{"formula": "Ag₂ZnAl₂", "sg": "C2/c", "xc": "r2SCAN", "nearest neighbours (Ag–Zn) [Å]": 2.71, "nearest neighbours (Zn–Al) [Å]": 2.74}
{"formula": "CsCuO", "sg": "Cmcm", "xc": "r2SCAN+rVV10", "nearest neighbours (Cu–O) [Å]": 1.81, "nearest neighbours (Cs–O) [Å]": 3.03}
{"formula": "Na₃NdY₂S₆", "sg": "C2/m", "xc": "r2SCAN", "nearest neighbours (Y–S) [Å]": 2.76, "nearest neighbours (Nd–S) [Å]": 2.83, "nearest neighbours (Na–S) [Å]": 2.88}
{"formula": "NaCuP2O7", "sg": "Cc", "xc": "r2SCAN", "nearest neighbours (P–O) [Å]": 1.47, "nearest neighbours (Cu–O) [Å]": 1.81, "nearest neighbours (Na–O) [Å]": 2.28}
{"formula": "Y₃Mg₂Au₃Cd", "sg": "Amm2", "xc": "r2SCAN", "nearest neighbours (Mg–Au) [Å]": 2.72, "nearest neighbours (Au–Cd) [Å]": 2.88, "nearest neighbours (Y–Au) [Å]": 3.05}
{"formula": "ordered K₀.₂₅Na₀.₇₅Cl", "sg": "Cmmm", "xc": "r2SCAN+rVV10", "nearest neighbours (Na–Cl) [Å]": 2.77, "nearest neighbours (K–Cl) [Å]": 2.99}
{"formula": "LiSmGe₂", "sg": "Pnma", "xc": "r2SCAN", "nearest neighbours (Ge–Ge) [Å]": 2.50, "nearest neighbours (Li–Ge) [Å]": 2.54, "nearest neighbours (Sm–Ge) [Å]": 3.04}
{"formula": "CaLaB₁₂", "sg": "Fm3̄m", "xc": "r2SCAN", "nearest neighbours (B–B) [Å]": 1.66, "nearest neighbours (Ca–B) [Å]": 3.05, "nearest neighbours (La–B) [Å]": 3.05}